DFT results

Task: estimate the r2SCAN result for PuCrLaO₆ [No. 163].
Answer: mean atomic volume 14 A^3/atom

Q: What does r2SCAN give for CuHfGe [No. 62]?
A: The mean atomic volume is 16 A^3/atom.

Q: What does r2SCAN give for Y2IrZn16 [R3m]?
A: The Fermi-level DOS including spin-orbit effects is 0.39 per eV per atom and the cohesive energy per atom with spin-orbit coupling (SOC) is 2.31 eV per atom.

Task: estimate the r2SCAN result for Na2CuF6 [P21/c].
Answer: average partial charge on sodium by Bader partitioning 0.92 e, average partial charge on copper by Bader partitioning 1.81 e and average partial charge on fluorine by Bader partitioning -0.61 e

Q: What does r2SCAN give for Al₂GaV [No. 139]?
A: The shear modulus μ is 106 GPa, the modulus of elasticity is 251 GPa, the Poisson coefficient is 0.18, the density is 5.03 g/cm³, the incompressibility K is 132 GPa and the universal elastic anisotropy index is 0.33.

Task: estimate the r2SCAN result for Fr6NiSi2O8 [P-1].
Answer: r²SCAN energy gap without spin-orbit interaction 1.87 eV

Task: estimate the r2SCAN result for BaBPO₅ [No. 152].
Answer: number of electrons in occupied 5p states per Ba atom 5.9, normalized first moment of the occupied Ba 5p projected density of states about the VBM -10.22 eV, number of electrons in occupied 2p states per B atom 1.1, normalized first moment of the occupied B 2p projected density of states about the VBM -6.36 eV, number of electrons in occupied 3p states per P atom 1.1 and normalized first moment of the occupied P 3p projected density of states about the VBM -5.28 eV

Q: What does r2SCAN give for Mg4In4Sn [I4/mmm]?
A: The number of electrons in occupied 5s states per In atom is 1.4, the occupied In 5s band centre relative to EF is -5.09 eV, the number of electrons in occupied 5p states per In atom is 2.4, the occupied In 5p band centre relative to EF is -3.25 eV, the number of electrons in occupied 5s states per Sn atom is 1.7 and the occupied Sn 5s band centre relative to EF is -7.13 eV.

Task: estimate the r2SCAN+U+rVV10 result for TiMnKCl₆ [No. 15].
Answer: average partial charge on potassium by Bader partitioning 0.88 e, average partial charge on manganese by Bader partitioning 1.46 e, average partial charge on titanium by Bader partitioning 1.94 e and average partial charge on chlorine by Bader partitioning -0.71 e

Task: estimate the r2SCAN+rVV10 result for BiSr₃P [No. 221].
Answer: average partial charge on strontium by Bader partitioning 1.39 e, average partial charge on bismuth by Bader partitioning -2.06 e and average partial charge on phosphorus by Bader partitioning -2.12 e

Task: estimate the r2SCAN result for Re₂YBa₄O₁₂ [No. 166].
Answer: net magnetization 0.1 Bohr magnetons per atom

Task: estimate the r2SCAN+rVV10 result for Sn₂TiSe₆ [No. 12].
Answer: bulk elastic modulus 32 GPa

Task: estimate the r2SCAN+rVV10 result for RaHAt [No. 129].
Answer: me* (∥ ab) 0.37 m_0 and me* along c 0.78 m_0

Task: estimate the r2SCAN+rVV10 result for TcLiCsI₆ [No. 149].
Answer: maximum spin moment within an atomic sphere 2.32 μB

Q: What does r2SCAN give for La5ZnGa4 [P4/mmm]?
A: The Drude plasma frequency is 3.25 eV, the rms band velocity at the Fermi level is 3.72 ×10⁵ m/s, the resistivity–mean free path product (ρλ) is 21.9 ×10⁻¹⁶ Ω m², the smallest principal plasma frequency is 2.98 eV, the max. plasma freq. is 3.37 eV and the resistivity–mean free path product along the best axis is 19.7 ×10⁻¹⁶ Ω m².

Task: estimate the r2SCAN+U result for NiTl₂Li₂F₆ [No. 166].
Answer: mean atomic volume 14 A^3/atom